First-principles data

According to ωB97M-V//r²SCAN+rVV10 with a CCSD(T) cluster correction, the etch step (*Si)SiH3 → *SiH + SiH2(g) (SiH2 leaving) on Si(111):H with one H per top Si (1.15 nm² slab cell) (remark: r2SCAN+rVV10 missed its lab check on barriers; a structure isn't fully relaxed; no saddle was found) has an activation barrier of 2.76 eV.
According to DD-PBE0 on HSE06 geometries, the V$_\text{P}$–V$_\text{Ga}$ pair in zinc blende GaP (F-43m) (charge -3, spin 1/2, about Cs symmetry, nucleus: Ga with 4 P at 2.35 to 2.37 Å, 3.95 Å from the atom with the most spin, mean of 2 alike) (remark: the isotropic part lacks core polarization) has an isotropic ⁶⁹Ga hyperfine coupling a of 153 MHz and an axial ⁶⁹Ga hyperfine coupling b (A∥ = a + 2b) of 5.35 MHz.
According to r²SCAN, W on Al's site in RuAl (Pm-3m) (rich limits set by the pure elements or spontaneous vacancies, ignoring other compounds) (remark: not checked against measurements) has a solution energy (Ru-rich, W from bulk W) of -1.16 eV and a solution energy (Al-rich, W from bulk W) of 0.27 eV.
At the r²SCAN-D4//ωB97X-D3(BJ) level, the gas-phase ion-pair formation e⁻ + SiMe3(CF3) → SiMe3⁺ + CF3⁻ + e⁻ (remark: not checked against measurements) shows a thermochemical threshold energy at 0 K of 8.49 eV.
According to r²SCAN+rVV10, the reaction CH3(g) + H* → CH4(g) (abstraction by a radical) at a surface Ga atom on H-covered GaN(0001) (H on three top atoms in four, 1.05 nm² cell) (remark: this method missed its lab check on barriers) has an activation barrier (from the adsorbed state) of 0.82 eV, a transition-state energy (relative to the separated reactants) of -0.07 eV and a reverse barrier (from the adsorbed products) of 1.39 eV.
According to harmonic transition-state theory on RPBE//rev-vdW-DF2, O atom transfer from adsorbed cyclo[C(CH$_2$CH$_3$)(O)CHCHCHCH] to the Ru(10-15) surface to leave adsorbed EtCp has a log10 of the forward rate constant in s⁻¹ (200 °C) of 11.0, a log10 of the forward rate constant in s⁻¹ (300 °C) of 11.3, a log10 of the forward rate constant in s⁻¹ (400 °C) of 11.6 and a log10 of the backward rate constant in s⁻¹ (300 °C, per site at unit coverages) of -3.7.
According to r²SCAN, Cl_i defect in amorphous In-Ga-Zn oxide, cation ratio In:Ga:Zn = 10:1:1 (charge -1, as a chloride ion, with Cl bonded to Ga at 2.30 Å, In at 2.79 Å, In at 2.90 Å, In at 2.93 Å) (remark: a learned potential made the glass) has a highest harmonic wavenumber of the defect's atoms, with the host held of 286 cm-1 and a Bader charge of that Cl of -0.67 e.
According to GGA-PBEsol, a supported Zn_2 cluster on bare TiN(111), Ti-terminated (lowest-energy 3D or upright configuration) (remark: the program warned about an electronic state; the slab's magnetism may be an artefact) has a shortest Zn-Zn distance within the cluster of 2.45 Å, a shortest distance to a surface Ti atom of 2.63 Å, a net Bader charge on the cluster of -0.46 e, a net Hirshfeld spin moment on the cluster of 0.0 μB and an adhesion energy against the free cluster frozen in this shape (positive if bound) of 2.51 eV.
According to transition-state theory on rev-vdW-DF2//r²SCAN+rVV10, MoCl5 adsorbed on a full inhibitor layer of butylphosphonic acid (bound by BuPO3H2 → PC4H10O3* + ½ H2; 5.9 per nm²), less one molecule per cell, on pristine Mo(110) (in-plane cell area 1.54 nm²) (remark: not checked against measurements; each molecule is taken to wait as the bound ion; the adsorbed precursor is ionized, so this holds only at about one per cell; the reference layer relaxed to a lower form; with estimated vibrations) has a Arrhenius activation energy of molecular desorption (400 °C) of 1.69 eV, a log10 of the rate constant of molecular desorption in s⁻¹ (250 °C) of 0.5, a log10 of the rate constant of molecular desorption in s⁻¹ (400 °C) of 4.2 and a log10 of the rate constant of molecular desorption in s⁻¹ (550 °C) of 6.5.
At the GGA-PBEsol level, Co_Si-V_Si pair in CoSi (P2$_1$3) (remark: the same calculation in r2SCAN missed its lab check on diffusion in compounds; uses lower magnetic states in which it wasn't relaxed) shows an effective formation energy (stoichiometric crystal at 300 °C) of 3.16 eV.
According to DD-RSH-CAM, an Al$_\text{i}$ center in ordered GeSe$_{0.75}$S$_{0.25}$ (P-1) (ordered alloy) (remark: this charge state isn't settled) has a distance from the Al atom to its nearest neighbour, S (charge +3) of 2.25 Å and a distance from the Al atom to its nearest neighbour, S (charge +1) of 2.26 Å.
According to ωB97M-V//ωB97X-D3(BJ), loss of Cl⁺ from gas-phase CF$_2$ClI⁺ leaving neutral CF$_2$I (remark: not checked against measurements) has a dissociation energy at 0 K of 6.39 eV.
At the HSE06-D3//r²SCAN+rVV10 level, SiMe3(OMe) adsorbed on β-Si3N4(0001) with 6.0 NH2 and 6.0 NH per nm² (intact molecule, surface coverage 0.67 nm^-2) (remark: not checked against measurements) shows an adsorption energy (negative if bound) of -0.54 eV.
According to HSE06 ΔSCF on r²SCAN+rVV10 geometries, a Ru atom (in O3Ru; bonded to 3 O, and to Ge of the surface) of reacted RuO4 (split into O3Ru (on Ge and Si) and O (on Si)) on Si$_{0.5}$Ge$_{0.5}$(100)(2×1) surface with one hydrogen atom bonded to each end of every dimer (surface coverage 0.82 nm⁻²) (remark: its lab check passed, but had no case like this; one random arrangement of the alloy; its calibration, in a metal, may not carry over; other products may be lower; less sure, as electrons probably drifted into a level that the hole pulls down; less sure for a transition metal in a compound) has a core-level Ru 3d5/2 binding energy (from the vacuum level of the adsorbate-free surface, calibrated to one measured line) of 288.16 eV.
According to binary-encounter-Bethe (BEB) theory on Hartree-Fock orbitals with an ωB97M-V threshold, gaseous SiH(NHtBu) (name: (tert-butylamido)hydridosilicon) (remark: not checked against measurements) has a total electron-impact ionization cross section at 10 eV of 0.519 Å², a total electron-impact ionization cross section at 12 eV of 1.24 Å², a total electron-impact ionization cross section at 15 eV of 2.73 Å², a total electron-impact ionization cross section at 20 eV of 6.34 Å², a total electron-impact ionization cross section at 30 eV of 11.6 Å² and a total electron-impact ionization cross section at 50 eV of 15.7 Å².
At the r²SCAN+rVV10 level, the ligand transfer O* + TiF4 → O-TiF3* + F*, which hands F to a top In atom (originally bonded to 5 O) on clean In$_2$O$_3$(111) surface of the bixbyite phase (1.78 nm² slab cell) shows a zero-point correction to the activation barrier (from the adsorbed state) of -0.02 eV, a zero-point correction to the transition-state energy (relative to the separated reactants) of 0.01 eV and a zero-point correction to the adsorption energy before reaction of 0.03 eV.
According to transition-state theory on r²SCAN+rVV10, the reaction O-H* + HfCl4 → O-HfCl3* + HCl on low-cristobalite SiO$_2$(101) carrying 4.9 single (non-geminal) silanols per nm² (lateral cell area 1.63 nm², under 10 Pa of gas) (remark: this method missed its lab check on sticking probabilities; a higher saddle may lie on the way) has a log10 of the net rate per site in s⁻¹, ignoring competing reactions (150 °C) of 4.2, a log10 of the net rate per site in s⁻¹, ignoring competing reactions (250 °C) of 4.1, a log10 of the net rate per site in s⁻¹, ignoring competing reactions (350 °C) of 4.1 and a log10 of the net rate per site in s⁻¹, ignoring competing reactions (450 °C) of 4.0.
According to transition-state theory on CCSD(T)//PBE0-D3(BJ) with Lindemann falloff, the gas-phase reaction SiH2(CH3)2 → SiHCH3 + CH4 (remark: the same calculation in ωB97M-V missed its lab check on main-group rates) has a log10 of the rate constant in s⁻¹ (300 °C, in 100 Pa of N2) of -14.2.
According to PBEsol on r²SCAN geometries, an extra Ru atom in amorphous Pd80Si20 (relaxed from the largest voids, mean over sites) (remark: not checked against measurements; a learned potential made the glass) has a solution energy (against bulk Ru) of 1.57 eV.
At the PBE0-D3(BJ) level, gaseous InCl2(O2CH) shows a In-Cl distance (centre to ligand) of 2.296 Å, a In-O distance (centre to ligand) of 2.190 Å, an intrinsic atomic orbital charge on the central In of 1.15 e and a Bader charge on the central In of 1.75 e.
At the LAK on r²SCAN geometries level, an O atom (neighbours Ga at 1.84 Å (which has 4 O), Zn at 1.94 Å (4 O), In at 2.06 Å (5 O); 2.62 Å from the defect) at an O vacancy (charge +1; the missing O was bonded to 1 In, 1 Ga and 2 Zn; nearest metals Zn at 2.2 Å, Ga at 2.3 Å, In at 2.5 Å, Zn at 2.7 Å and Zn at 2.9 Å) in amorphous InGaZnO_x (In/Ga/Zn molar ratio 1/1/2) (remark: a learned potential made the glass; this form is never the stable one in HSE06) shows a net s spin on the atom (in its PAW sphere) of 0.008 electrons and a net p spin on the atom (in its PAW sphere) of 0.047 electrons.
At the r²SCAN ΔSCF level, an O atom (neighbours Zn at 1.96 Å (which has 4 O), In at 2.05 Å (4 O), Zn at 2.13 Å (5 O), In at 2.15 Å (6 O); 3.6 Å from the defect) at an O vacancy holding one H (charge -1; as H on metal; the missing O was bonded to 1 In and 2 Zn; nearest metals Zn at 1.9 Å, Zn at 2.2 Å, In at 2.4 Å, In at 2.8 Å and Zn at 3.1 Å) in amorphous InGaZnO_x (In/Ga/Zn molar ratio 2/1/3) (remark: not checked against measurements; a learned potential made the glass; it may ionize in a larger cell; metals trap two of the electrons, and in HSE06 such forms are almost never as stable as charge +1; without the cell's charged background, about 0.2 eV higher per unit of positive charge) shows a core-level O 1s binding-energy shift (relative to its element's mean in the defect-free film) of -0.85 eV.
According to r²SCAN+rVV10, one Sb atom on a substrate-free 1T-TiS$_2$ single layer with an isolated S vacancy in the upper atomic plane of S (at the saddle point for penetration through the sheet) has a deformation energy of the sheet of 4.16 eV.
At the HSE06 + Boltzmann transport with a constant mean free path level, Ni$_2$SnP (Pnma) (r²SCAN geometry, b < c < a setting) (remark: the same calculation in r2SCAN missed its lab check; so anisotropic that a polycrystal's value can lie far from the mean) shows an apparent carrier density from the size of the mean Hall coefficient at 295 K of 5.40 ×10²² cm⁻³ and a Hall mobility at 295 K per nm of mean free path of 0.755 cm²/(V s).